* a parallel bilayer of WSe2 sliding from AbA BcB to AbA CaC stacking, at +1% biaxial strain, sites lettered from the bottom, anions in capitals: rev-vdW-DF2 (remark: not checked against measurements) unit-cell parameter frozen at the single-layer value for the imposed strain 3.332 angstrom, change in the electrostatic potential rise from the vacuum below to the vacuum above 114.6 mV, out-of-plane 2D switchable polarisation (magnitude of ΔPz/2) 0.507 pC/m, 2D stiffness coefficient C11 of a single layer 115.8 N/m, 2D stiffness coefficient C12 of a single layer 21.3 N/m
* α-In2Se3-like monolayer Ga2S3, relaxed from a polar start, fourfold metal below and sixfold above: LDA (remark: not checked against measurements) in-plane lattice constant 3.555 angstrom, thickness from atomic positions (z_max − z_min) 5.88 angstrom, height of the middle anion above the metals' mean 0.335 Å, out-of-plane dipole moment per unit area P_2D (positive upward) -13.41 pC/m, electric potential of the vacuum above relative to the vacuum below -1.515 V
* a 3-layer stack of H-MoTe2 in AbA BcB AbA stacking, sites lettered from the bottom, anions in capitals: LDA (remark: not checked against measurements) unit-cell parameter frozen at the single-layer value 3.465 angstrom, electrostatic potential difference (vacuum above minus vacuum below) 0.0 mV, out-of-plane dipole moment per unit area P_2D (positive upward) 0.000 pC/m
* sliding α-In2Se3 vdW bilayer (inner cation planes fourfold coordinated, initial stacking AcBbA BcCaB, final stacking AcBbA CaAbC), compressed along the stacking direction at 4 GPa, stacking written bottom first, anions in caps: optB86b-vdW (remark: not checked against measurements; a layer's own planes slip at some shifts, so it may keep its form only by symmetry) unit-cell parameter frozen at the single-layer value 4.047 angstrom, change in the electrostatic potential rise from the vacuum below to the vacuum above 36.1 mV, out-of-plane 2D switchable polarisation (magnitude of ΔPz/2) 0.160 pC/m
* a bilayer of MoSSe (S-Mo-Se from the bottom) on MoSSe (Se-Mo-S from the bottom) sliding from AbA BcB to AbA CaC stacking, sites lettered from the bottom, anions in capitals: optB86b-vdW (remark: not checked against measurements) unit-cell parameter frozen at the single-layer value 3.225 angstrom, change in the electrostatic potential rise from the vacuum below to the vacuum above 143.7 mV, out-of-plane 2D switchable polarisation (magnitude of ΔPz/2) 0.636 pC/m, 2D stiffness coefficient C11 of a single layer 127.1 N/m, 2D stiffness coefficient C12 of a single layer 28.4 N/m
* 5-layer stack of WS2 in AbA CaC AcA BaB AbA stacking, stacking listed bottom to top, anions in uppercase: optB86b-vdW (remark: not checked against measurements) unit-cell parameter frozen at the single-layer value 3.168 angstrom, interlayer binding energy per interface 25.25 meV/Å², electrostatic potential difference (vacuum above minus vacuum below) 115.0 mV, out-of-plane dipole moment per unit area P_2D (positive upward) 1.018 pC/m
* a 3-layer stack of MoSe2 in AbA CaC AbA stacking, sites lettered from the bottom, anions in capitals: rev-vdW-DF2 (remark: not checked against measurements) unit-cell parameter frozen at the single-layer value 3.294 angstrom, interlayer binding energy per interface 22.57 meV/Å², electrostatic potential difference (vacuum above minus vacuum below) 0.0 mV, out-of-plane dipole moment per unit area P_2D (positive upward) 0.000 pC/m
* stack of MoSe2, WSe2 and WSe2 (bottom to top) in AbA BaB CbC stacking, stacking notation starts at the bottom, capitals mark anions, common in-plane lattice imposed on the layers: rev-vdW-DF2 (remark: not checked against measurements) in-plane lattice constant 3.297 angstrom, interlayer binding energy per interface 22.68 meV/Å², electrostatic potential difference (vacuum above minus vacuum below) 93.4 mV, out-of-plane dipole moment per unit area P_2D (positive upward) 0.827 pC/m
* 4-layer stack of GaS in AbbA BccB CaaC AbbA stacking, stacking listed bottom to top, anions in uppercase: rev-vdW-DF2 (remark: not checked against measurements) unit-cell parameter frozen at the single-layer value 3.600 angstrom, interlayer binding energy per interface 15.89 meV/Å², electrostatic potential difference (vacuum above minus vacuum below) -48.6 mV, out-of-plane dipole moment per unit area P_2D (positive upward) -0.430 pC/m
* 5-layer stack of BN in Ab Ca Ab Bc Ca stacking, stacking listed bottom to top, anions in uppercase: r2SCAN+rVV10 unit-cell parameter frozen at the single-layer value 2.498 angstrom, electrostatic potential difference (vacuum above minus vacuum below) 248.7 mV, out-of-plane dipole moment per unit area P_2D (positive upward) 2.202 pC/m
* antiparallel bilayer of CdBr2 on InSe sliding from AbbA BaC to AbbA CbA stacking, stacking notation starts at the bottom, capitals mark anions, common in-plane lattice imposed on the layers: LDA (remark: not checked against measurements) in-plane lattice constant 3.930 angstrom, change in the electrostatic potential rise from the vacuum below to the vacuum above 18.1 mV, out-of-plane 2D switchable polarisation (magnitude of ΔPz/2) 0.080 pC/m, sliding barrier (out of AbbA CbA stacking) 16.49 meV per unit cell, sliding barrier per area (out of AbbA CbA stacking) 1.233 meV/Å², sliding barrier (out of AbbA BaC stacking) 15.27 meV per unit cell
* a parallel bilayer of SnSe2 sliding from AbC AbC to AbC BcA stacking, sites lettered from the bottom, anions in capitals: optB86b-vdW (remark: not checked against measurements) unit-cell parameter frozen at the single-layer value 3.831 angstrom
* 5-layer stack of MoS2 in AbA BcB CaC BcB CbC stacking, stacking listed bottom to top, anions in uppercase: rev-vdW-DF2 (remark: not checked against measurements) unit-cell parameter frozen at the single-layer value 3.163 angstrom, interlayer binding energy per interface 22.69 meV/Å², electrostatic potential difference (vacuum above minus vacuum below) -63.2 mV, out-of-plane dipole moment per unit area P_2D (positive upward) -0.560 pC/m
* sliding vdW homobilayer of InSe (0° twist, initial stacking AbbA BccB, final stacking AbbA CaaC), compressed along the stacking direction at 2 GPa, stacking written bottom first, anions in caps: rev-vdW-DF2 (remark: not checked against measurements) unit-cell parameter frozen at the single-layer value 4.035 angstrom, change in the electrostatic potential rise from the vacuum below to the vacuum above 26.9 mV, out-of-plane 2D switchable polarisation (magnitude of ΔPz/2) 0.119 pC/m, 2D stiffness coefficient C11 of a single layer 51.9 N/m, 2D stiffness coefficient C12 of a single layer 13.9 N/m
* WS2(bottom)/MoS2(middle)/WS2(top) trilayer in AbA BaB AbA registry, stacking notation starts at the bottom, capitals mark anions, common in-plane lattice imposed on the layers: rev-vdW-DF2 (remark: not checked against measurements) in-plane lattice constant 3.168 angstrom, interlayer binding energy per interface 22.80 meV/Å², electrostatic potential difference (vacuum above minus vacuum below) 0.0 mV, out-of-plane dipole moment per unit area P_2D (positive upward) 0.000 pC/m
* an antiparallel bilayer of SnSe2 on GaSe sliding from AbbA BaC to AbbA CbA stacking, sites lettered from the bottom, anions in capitals, strained to a common lattice: optB86b-vdW (remark: not checked against measurements) in-plane lattice constant 3.800 angstrom, change in the electrostatic potential rise from the vacuum below to the vacuum above 10.6 mV, out-of-plane 2D switchable polarisation (magnitude of ΔPz/2) 0.047 pC/m